Computed values

Ta3NbO10 [Cm, #8], biaxial ε∥ = -1.6%, (001) plane by evGW@r²SCAN -> calculated band gap 4.35 eV
AgNaIn2Te4 [I-4, #82], in the AgCuIn2Te4 lattice by GGA-PBEsol -> calculated band gap 0.94 eV
Ti3AuIn2 [P4/mmm, #123] by PBEsol+DMFT -> calculated band gap 0.00 eV
YCo2B2 [Fddd, #70], in the YIr2B2 lattice by HSE -> calculated band gap 0.00 eV